First-principles data

With r²SCAN, we obtain for Fe5CoPd2Pt2 in Pmm2, No. 25 a magnetic moment of 1.90 μB/atom. With PBEsol, we obtain for the (101) surface of Fe5Pt4Pd in P4/mmm (10.6 Å film) a magnetic moment of 1.67 μB/atom. Calculations on a (110)-oriented Mn4CoAl5 surface in P4/mmm, No. 123 (3.9 Å slab) with HSE06 yield a magnetic moment of 1.70 μB/atom. With PBEsol+SOC, we obtain for a (111)-oriented CrRh3 surface in Pm-3m, No. 221 (4.3 Å slab) (remark: doubtful) a magnetic moment of 0.39 μB/atom. With HISS, we obtain for a (001)-oriented V2TiO5 surface in Cmcm, No. 63 (9.7 Å slab) a magnetic moment of 0.50 μB/atom. Calculations on a (110)-oriented CrIrGa2 surface in Fm-3m, No. 225 (10.7 Å slab) with PBEsol yield a magnetic moment of 0.80 μB/atom. Calculations on a (001)-cut slab of NiPt (~8 Å thick, outermost Ni replaced by Co) with HSE06 yield a magnetic moment of 1.01 μB/atom. Calculations on a (001)-oriented Y2FeC2 surface in C2/m, No. 12 (16.9 Å slab) with HSE06 yield a magnetic moment of 0.36 μB/atom. With HSEsol, we obtain for Li3CeBi2 in P-3m1 a magnetic moment of 0.17 μB/atom. Calculations on a (010)-oriented HfMnO4 surface in P2/c, No. 13 (15.4 Å slab) with r2SCAN+rVV10 (remark: not the ground state) yield a magnetic moment of 0.50 μB/atom. Calculations on the (001) surface of CmAs in Fm-3m (8.7 Å film) with optB86b-vdW+SOC yield a magnetic moment of 3.30 μB/atom. With HSE06, we obtain for the (110) surface of Fe3CoPt4 in P4/mmm (5.7 Å film) (remark: doubtful: the cells may be in different spin or electronic states, so their differences needn't come from the stated change) a magnetic moment of 1.80 μB/atom.